Calculated properties

NiAs-type CrSb [P63/mmc] | DFT-r2SCAN | shear modulus 49.1 GPa | Young's modulus 121 GPa | Poisson ratio 0.24 | density 6.91 g/cm³ | hydrostatic bulk modulus 76.1 GPa | universal anisotropy index 0.50; vs experiment: density = 7.11 g/cm³
Mg4 Sn3 Sr1 [No. 123] | DFT-r2SCAN | shear modulus 28.4 GPa | Young's modulus 70.2 GPa | Poisson ratio 0.23 | density 4.12 g/cm³ | hydrostatic bulk modulus 44.1 GPa | universal anisotropy index 0.23
Al1 Ba2 Ga4 Zn3 [No. 115] | DFT-r2SCAN | shear modulus 36.6 GPa | Young's modulus 89.5 GPa | Poisson ratio 0.22 | density 5.86 g/cm³ | hydrostatic bulk modulus 54.1 GPa | universal anisotropy index 0.57
La2O2Se [P63/mmc] | DFT-r2SCAN | shear modulus 47.9 GPa | Young's modulus 124 GPa | Poisson ratio 0.29 | density 6.17 g/cm³ | hydrostatic bulk modulus 97.6 GPa | universal anisotropy index 0.10
In2 Rh1 Zn1 [No. 194] | DFT-r2SCAN | shear modulus 45.3 GPa | Young's modulus 120 GPa | Poisson ratio 0.32 | density 9.04 g/cm³ | hydrostatic bulk modulus 114 GPa | universal anisotropy index 0.35
B2 Rh5 Sc2 V1 [No. 127] | DFT-r2SCAN | shear modulus 96.0 GPa | Young's modulus 250 GPa | Poisson ratio 0.30 | density 8.49 g/cm³ | hydrostatic bulk modulus 212 GPa | universal anisotropy index 0.04
Rb3MnO3 [P21/c] | r²SCAN+U | shear modulus 16.4 GPa | Young's modulus 43.0 GPa | Poisson ratio 0.31 | density 4.19 g/cm³ | hydrostatic bulk modulus 38.2 GPa | universal anisotropy index 0.58
C7H9ClN4O2 [P-1] | r²SCAN+rVV10 | shear modulus 5.8 GPa | Young's modulus 15.3 GPa | Poisson ratio 0.32 | density 1.68 g/cm³ | hydrostatic bulk modulus 13.9 GPa | universal anisotropy index 4.5
ordered Hf$_{1.5}$Zr$_{0.5}$Si [No. 42] | DFT-r2SCAN | shear modulus 106 GPa | Young's modulus 255 GPa | Poisson ratio 0.20 | density 10.1 g/cm³ | hydrostatic bulk modulus 144 GPa | universal anisotropy index 0.11
Hf2TiPt4Sb4 [I-42m] | DFT-r2SCAN | shear modulus 53.5 GPa | Young's modulus 141 GPa | Poisson ratio 0.32 | density 11.3 g/cm³ | hydrostatic bulk modulus 129 GPa | universal anisotropy index 0.18
Rb2NaNbS4 [P-1] | r²SCAN+rVV10 | shear modulus 10.6 GPa | Young's modulus 27.2 GPa | Poisson ratio 0.28 | density 2.93 g/cm³ | hydrostatic bulk modulus 20.3 GPa | universal anisotropy index 0.76
La3 Sn2 Zn4 [No. 12] | DFT-r2SCAN | shear modulus 37.7 GPa | Young's modulus 94.0 GPa | Poisson ratio 0.25 | density 6.65 g/cm³ | hydrostatic bulk modulus 59.7 GPa | universal anisotropy index 0.91